spinel MgIn2O4 (Fd-3m): theory against experiment

Lattice constant a: calculated: PBE 9.051 Å; r2SCAN 8.945 Å; PBEsol 8.951 Å | experiment: 8.81 Å (spinel, inverse spinel)